Calculated properties

Q: What does PBEsol give for the point defect Cl_{Se} (site 1 of 2) in orthorhombic ordered HgS0.25Se0.75 in Pmn2_1 (substituted fraction x = 1/12)?
A: The calculated E_LUMO − E_HOMO is 0.000 eV.

Q: What does mBEEF give for Al substituting for Si (site 4 of 7) in SnSi7 in Pmm2 (1 in 28)?
A: The calculated E_LUMO − E_HOMO is 0.000 eV.

Task: estimate the HSE06 result for Si substituting for N (site 4 of 5) in Sc3GaN4 in Pmmm (6.25% Si).
Answer: calculated E_LUMO − E_HOMO 0.000 eV

Q: What does r2SCAN+D3(BJ) give for orthorhombic AsSbSnZn in I2_12_12_1?
A: The calculated E_LUMO − E_HOMO is 0.000 eV.

Q: What does r2SCAN give for the point defect Ir_{W} in hexagonal tungsten silicide in P6_222 (substituted fraction x = 1/9)?
A: The calculated E_LUMO − E_HOMO is 0.000 eV.

Q: What does r2SCAN give for the point defect Cu_{Mn} (site 2 of 2) in triclinic manganese antimony telluride (MnSb2Te4) in P-1 (substituted fraction x = 1/4) (remark: not the ground state)?
A: The calculated E_LUMO − E_HOMO is 0.000 eV.

Q: What does HSE06 give for the point defect v_{Rh}^0 (next to 6 Rh and 8 Sc) in tetragonal InRh5Sc4 in P4/mmm (40 atoms per supercell)?
A: The calculated E_LUMO − E_HOMO is 0.000 eV.

Q: What does r2SCAN give for the point defect Cd_{Te}^0 (site 6 of 6) in monoclinic ordered CdS0.125Se0.125Te0.75 in Cm (32 atoms per supercell)?
A: The calculated E_LUMO − E_HOMO is 0.051 eV.

Task: estimate the optB88-vdW result for Pt substituting for Ag in Mg2AgGaSe4 in I-42m (1 in 8).
Answer: calculated E_LUMO − E_HOMO 0.291 eV

Q: What does optPBE-vdW give for monoclinic Cd6Hg4SbSe11Zn2 in Cm (remark: doubtful: the moment doesn't fit the electron count, so bands are partly filled on this k-mesh)?
A: The calculated E_LUMO − E_HOMO is 0.000 eV.

Q: What does HSE06 give for the point defect v_{N}^0 (site 3 of 8) in monoclinic ordered In0.25Ga0.125Al0.625N in Cm (32 atoms per supercell)?
A: The calculated E_LUMO − E_HOMO is 0.000 eV.

Q: What does HISS give for the point defect S_{F} (site 1 of 3) in monoclinic CaF5Ti in C2/c (substituted fraction x = 1/20)?
A: The calculated E_LUMO − E_HOMO is 1.342 eV, the net magnetic moment of the simulation cell (spin only) is 3 μB and the largest local magnetic moment (spin contribution) is 0.765 μB.